Calculated properties

| Formula | System | Functional | Remark | Result |
|---|---|---|---|---|
| thermal atomic layer deposition of TiSi2 on the Si-terminated C49-TiSi2(021) surface, indexed with a < c < b, from Ti(C6H6)2, followed by SiHCl3 and then H2 | doses: 10 Pa for 2 s then 100 Pa for 10 s then 100 Pa for 10 s, with 5 s purges | a mean-field microkinetic model on optB88-vdW//rev-vdW-DF2 (worse than guessing on published processes) | this model missed its lab check; growth from the precursor alone may be false; the model has no sink for the precursor's carbon, so any that stays limits growth; some by-products' volatility is assumed; no growth of TiSi2, with solid C favoured; that may be false, as this functional puts deposition too far uphill; the lack of growth may be false, as a ligand can't leave in the model | net Si growth per cycle at 200 °C -0.046 atoms/nm²; net Ti growth per cycle at 200 °C -0.023 atoms/nm² |
| thermal ALD of Ti5Si3 on Si/Ti-terminated Ti5Si3(0001) from TiCpCl3, then Si2H6 | doses: 10 Pa for 2 s then 100 Pa for 10 s, with 5 s purges | a mean-field microkinetic model on optB88-vdW//rev-vdW-DF2 (worse than guessing on published processes) | this model missed its lab check; the model has no sink for the precursor's carbon, so any that stays limits growth; no growth of Ti5Si3; that may be false, as this functional puts deposition too far uphill | net Si growth per cycle at 100 °C 0.00 atoms/nm²; net Ti growth per cycle at 100 °C 0.00 atoms/nm²; net Si growth per cycle at 200 °C 0.00 atoms/nm²; net Ti growth per cycle at 200 °C 0.00 atoms/nm² |
| thermal ALD of TaSi2 on Si-terminated TaSi2(10-12) from TaH3Cp2, then SiH3N(CH3)2 | doses: 10 Pa for 2 s then 100 Pa for 10 s, with 5 s purges | a mean-field microkinetic model on RPBE//rev-vdW-DF2 (worse than guessing on published processes) | this model missed its lab check; the model has no sink for the precursor's carbon, so any that stays limits growth; saturation is unsure, as dense layers rebuild the surface; no growth of TaSi2, with solid SiC favoured; that may be false, as this functional puts deposition too far uphill | net Si growth per cycle at 100 °C 0.00 atoms/nm²; net Ta growth per cycle at 100 °C 0.00 atoms/nm² |
| thermal ALD of ZrSi2 on Si-terminated ZrSi2(021) (axes c < a < b) from Zr(CH3O)(MeCp)2(CH3), then Si3H8 | doses: 10 Pa for 2 s then 100 Pa for 10 s, with 5 s purges | a mean-field microkinetic model on r2SCAN+rVV10//rev-vdW-DF2 (worse than guessing on published processes) | this model missed its lab check; the model has no sink for the precursor's carbon, so any that stays limits growth; no growth of ZrSi2, with solid SiC favoured; that may be false, as this functional puts deposition too far uphill | net Si growth per cycle at 100 °C 0.00 atoms/nm²; net Zr growth per cycle at 100 °C 0.00 atoms/nm²; net Si growth per cycle at 200 °C 0.00 atoms/nm²; net Zr growth per cycle at 200 °C 0.00 atoms/nm²; net Si growth per cycle at 300 °C 0.00 atoms/nm²; net Zr growth per cycle at 300 °C 0.00 atoms/nm² |